DFT results

CsMgSb (space group P4/nmm); GGA-PBEsol (remark: doubtful); mean electronic relative permittivity 8.063; mean lattice thermal conductivity at 300 K 2.040 W/(m K); lattice thermal conductivity across the c axis at 300 K 2.660 W/(m K); lattice thermal conductivity along the c axis at 300 K 0.801 W/(m K); mean lattice thermal conductivity at 300 K with a single isotope of each element 2.071 W/(m K); long-wavelength refractive index (mean over directions) 2.840
YLu2TaO7 (space group Cmcm); r²SCAN; mean electronic relative permittivity 4.329; long-wavelength refractive index (mean over directions) 2.080
ordered In0.25Al0.75Sb (space group I-42m), +1% (100) biaxial strain; GGA-PBEsol (remark: doubtful); mean electronic relative permittivity 13.22; long-wavelength refractive index (mean over directions) 3.635
KTlGeCl5Br (space group Imm2), same cell size and shape as RbTlGeCl5Br; r²SCAN; mean electronic relative permittivity 3.306; long-wavelength refractive index (mean over directions) 1.818